Simulation summary

According to DFT-PBEsol, Be on B's site in zinc-blende BP (F-43m) (charge -1) has a shortest Be–P distance around Be (×4) of 2.03 Å and a Be–P stretching force constant for the 4 nearest P neighbors of 9.7 eV/Å². According to DFT-r2SCAN, Be on In's site in zinc-blende InP (F-43m) (charge -1) has a shortest Be–P distance around Be (×4) of 2.26 Å and a Be–P stretching force constant for the 4 nearest P neighbors of 2.8 eV/Å².